With r²SCAN + Kubo-Greenwood on PBEsol geometries, we obtain for N atoms randomly occupying interstitial sites in Ir in Fm-3m (2.9 per 100 lattice sites, atoms at rest, averaged over directions) (remark: not checked against measurements) a residual (zero-temperature) resistivity of 12.5 μΩ cm and a specific residual resistivity of the defects ρ$_0$/c of 4.3 μΩ cm per % of sites. Calculations on randomly located aluminum vacancy defects (V_Al) in Al3 Ni5 in Cmmm (6.2 per 100 lattice sites, or 17% of the Al sites, atoms at rest, averaged over directions) with r²SCAN + Kubo-Greenwood on PBEsol geometries (remark: not checked against measurements) yield a residual (zero-temperature) resistivity of 77.9 μΩ cm and a specific residual resistivity of the defects ρ$_0$/c of 12 μΩ cm per % of sites. With LDA + Kubo-Greenwood on PBEsol geometries, we obtain for randomly located nickel vacancy defects (V_Ni) in Al1 Ni1 in Pm-3m (2.8 per 100 lattice sites, or 6% of the Ni sites, atoms at rest, averaged over directions) (remark: not checked against measurements) a residual (zero-temperature) resistivity of 9.8 μΩ cm and a specific residual resistivity of the defects ρ$_0$/c of 3.5 μΩ cm per % of sites. Calculations on amorphous-phase Ru$_{35}$Al$_{65}$ (melt-quenched, atoms at rest) with PBEsol + Kubo-Greenwood (remark: the same calculation in r2SCAN missed its lab check on glasses; the true value may be far higher, owing to localization; one sample is partly crystalline; a learned potential made the glass) yield a ρ(T → 0) of 324 μΩ cm. Calculations on amorphous IrSi (melt-quenched, atoms at rest) with PBEsol + Kubo-Greenwood (remark: the same calculation in r2SCAN missed its lab check on glasses; the true value may be far higher, owing to localization; a learned potential made the glass) yield a ρ(T → 0) of 376 μΩ cm. With LDA + Kubo-Greenwood on PBEsol geometries, we obtain for site-exchange disorder in Al3 Ru2 in I4/mmm (long-range order parameter 0.90, where 1 is ordered and 0 random, atoms at rest, averaged over directions) (remark: not checked against measurements; run without spin, though such a defect may be magnetic) a residual (zero-temperature) resistivity of 200 μΩ cm. With PBEsol + Kubo-Greenwood, we obtain for randomly placed interstitial H atoms in Mo in Im-3m (6.0 per 100 lattice sites, atoms at rest, averaged over directions) (remark: not checked against measurements) a residual (zero-temperature) resistivity of 4.7 μΩ cm and a specific residual resistivity of the defects ρ$_0$/c of 0.78 μΩ cm per % of sites. With LDA + Kubo-Greenwood on PBEsol geometries, we obtain for amorphous-phase Os$_2$Al$_3$ (melt-quenched, atoms at rest) (remark: the same calculation in r2SCAN missed its lab check on glasses; the true value may be far higher, owing to localization; a learned potential made the glass) a ρ(T → 0) of 289 μΩ cm. With PBEsol + Kubo-Greenwood, we obtain for random substitution of carbon by chlorine in C1 Ti1 in Fm-3m (2.9 per 100 lattice sites, or 6% of the C sites, atoms at rest, averaged over directions) (remark: not checked against measurements; the extrapolation to zero broadening is over 20% unsure) a residual (zero-temperature) resistivity of 68.2 μΩ cm and a specific residual resistivity of the defects ρ$_0$/c of 24 μΩ cm per % of sites. Calculations on site-exchange disorder in Al2 Y1 in Fd-3m (long-range order parameter 0.76, where 1 is ordered and 0 random, atoms at rest, averaged over directions) with LDA + Kubo-Greenwood on PBEsol geometries (remark: not checked against measurements) yield a residual (zero-temperature) resistivity of 144 μΩ cm. Calculations on randomly located tantalum vacancy defects (V_Ta) in C1 Ta1 in Fm-3m (2.9 per 100 lattice sites, or 6% of the Ta sites, atoms at rest, averaged over directions) with PBEsol + Kubo-Greenwood (remark: not checked against measurements) yield a residual (zero-temperature) resistivity of 34.4 μΩ cm and a specific residual resistivity of the defects ρ$_0$/c of 12 μΩ cm per % of sites. Calculations on randomly placed interstitial B atoms in Rh in Fm-3m (2.9 per 100 lattice sites, atoms at rest, averaged over directions) with r²SCAN + Kubo-Greenwood on PBEsol geometries (remark: not checked against measurements) yield a residual (zero-temperature) resistivity of 4.6 μΩ cm and a specific residual resistivity of the defects ρ$_0$/c of 1.6 μΩ cm per % of sites.